When an O atom (bonded to 1 In, 1 Ga and 1 Zn; 2.68 Å from the defect) at an O vacancy holding two H (charge 0; as two H on metals; the missing O was bonded to 2 Ga and 1 Zn; nearest metals Zn at 1.8 Å, Ga at 2.0 Å, Ga at 2.2 Å, In at 3.6 Å and Zn at 3.7 Å) in amorphous InGaZnO₄ generated with a cooling rate of 270 K/ps is calculated with LAK on r2SCAN geometries (remark: such values missed their lab check; a learned potential made the glass; includes a lasting rearrangement of the glass), the quadrupole coupling C_Q of ¹⁷O is 4.33 MHz.

We ran HSE06 on r2SCAN geometries on an O atom (bonded to 1 Ga and 3 Zn at 1.80 to 2.36 Å) in In-Ga-Zn oxide (amorphous, 1:1:4 metal atomic ratio) (defect-free, quenched sample 1) (remark: such values missed their lab check; a learned potential made the glass) and found that its quadrupole coupling C_Q of ¹⁷O is -3.69 MHz.

We ran HSE06 on r2SCAN geometries on an O atom (bonded to 4 In; 2.69 Å from the defect) at interstitial H (charge -1; as H on metal; nearest metals In at 1.8 Å, In at 2.7 Å, In at 2.7 Å, In at 3.1 Å and In at 3.1 Å) in In-Ga-Zn oxide (amorphous, 10:1:1 metal atomic ratio) (remark: such values missed their lab check; a learned potential made the glass; usually not the lowest form at this charge) and found that its quadrupole coupling C_Q of ¹⁷O is 2.09 MHz.

We ran LAK on r2SCAN geometries on an O atom (bonded to 2 Ga and 1 Zn; to 2 In, 1 Ga and 1 Zn without the defect; 2.32 Å from the defect) at interstitial H (charge -1; as H on metal; nearest metals In at 1.9 Å, In at 1.9 Å, Ga at 2.7 Å, Zn at 3.0 Å and Zn at 3.0 Å) in In-Ga-Zn oxide (amorphous, 3:1:1 metal atomic ratio) (remark: such values missed their lab check; a learned potential made the glass; usually not the lowest form at this charge; includes a lasting rearrangement of the glass) and found that its quadrupole coupling C_Q of ¹⁷O is 4.72 MHz.